LAK ΔSCF on r2SCAN geometries run on amorphous InGaZnO₄ with a low mass density of 5.53 g cm⁻³, Ga atom (neighbours O at 1.84, 1.86 and 1.89 Å; H at 1.65 Å; nearest metal Zn at 2.86 Å; 1.65 Å from the defect) at an O vacancy holding two H (charge 0; as two H on metals; the missing O was bonded to 1 In and 2 Ga; nearest metals Ga at 1.6 Å, In at 2.2 Å, Ga at 2.5 Å, Zn at 2.9 Å and Ga at 3.6 Å) (remark: not checked against measurements; a learned potential made the glass) finished: Ga 2p XPS binding energy shift vs. the mean over Ga atoms in the defect-free film = -0.02 eV